orthorhombic lithium gold selenide LiAuSe (Fddd, No. 70) / r²SCAN / field gradient Vzz (Au): -44.1 ×10²¹ V/m² / field gradient's asymmetry (Au): 0.20
orthorhombic Ba4IrGa3 intermetallic (Pmm2, No. 25) / r²SCAN / field gradient Vzz (Ir): 17.3 ×10²¹ V/m² / field gradient's asymmetry (Ir): 0.83 / quadrupole coupling size (Ir): 340 MHz / highest NQR line (Ir): 189 MHz